{"formula": "Al9NbTaTi", "sg": "Fmm2", "xc": "PET-OMat-S (machine-learned potential)", "average volume per atom [Å³ per atom]": 16.0}